Simulation summary

With harmonic transition-state theory on r²SCAN+rVV10//rev-vdW-DF2, we obtain for the reaction Ru(cymene)(chd)* → Ru(cymene)* + chd* on Ru(0001) precovered with 5.0 O per nm² (1.59 nm² cell, chd: 1,3-cyclohexadiene, cymene: p-cymene) (remark: the same calculation in rev-vdW-DF2 missed its lab check on clean surfaces' barriers; the barrier may be too high, as the path starts above the reactants' lowest state; the path may rise further; only an estimate, as no saddle converged; may be too fast, as any rise to the separated fragments isn't counted) a log₁₀ of the forward rate constant kf (s⁻¹) at 200 °C of -0.6, a log₁₀ of the forward rate constant kf (s⁻¹) at 300 °C of 1.8 and a log₁₀ of the forward rate constant kf (s⁻¹) at 400 °C of 3.5.
Calculations on cyclo[CCH(O)CH₂CH₂CHCHCH₂CH₂]* + * → cyclo[CCH(O)CH₂CH₂CCHCH₂CH₂]* + H* over Rh(100) with harmonic transition-state theory on rev-vdW-DF2 (remark: this method missed its lab check on barriers) yield a log₁₀ of the forward rate constant kf (s⁻¹) at 200 °C of 11.6, a log₁₀ of the forward rate constant kf (s⁻¹) at 300 °C of 11.9, a log₁₀ of the forward rate constant kf (s⁻¹) at 400 °C of 12.1 and a base-10 logarithm of the per-site reverse rate constant in s⁻¹ at 300 °C and unit coverages of 7.8.
With harmonic transition-state theory on rev-vdW-DF2, we obtain for the splitting of cyclo[CH₂CH₂CH₂CHCHCH] into cyclohexa-1,3-diene and atomic hydrogen on iridium (100) (all species adsorbed) (chd: 1,3-cyclohexadiene) (remark: this method missed its lab check on barriers) a log₁₀ of the forward rate constant kf (s⁻¹) at 200 °C of 10.0, a log₁₀ of the forward rate constant kf (s⁻¹) at 300 °C of 10.6, a log₁₀ of the forward rate constant kf (s⁻¹) at 400 °C of 11.1 and a base-10 logarithm of the per-site reverse rate constant in s⁻¹ at 300 °C and unit coverages of 4.5.
With harmonic transition-state theory on rev-vdW-DF2, we obtain for BH₃* → BH₂* + H* on Mo(321) precovered with 3.0 (CH₃)₃CN/nm² (supercell area of 1.67 nm²) (remark: this method missed its lab check on clean surfaces' barriers; the layer rearranges into a lower form than its reference; the layer has a lower arrangement that the search missed; counts from the reactant's rearranged layer; the search may have missed a lower arrangement of the layer) a log₁₀ of the forward rate constant kf (s⁻¹) at 200 °C of 13.0, a log₁₀ of the forward rate constant kf (s⁻¹) at 300 °C of 13.1, a log₁₀ of the forward rate constant kf (s⁻¹) at 400 °C of 13.1 and a base-10 logarithm of the per-site reverse rate constant in s⁻¹ at 300 °C and unit coverages of 6.8.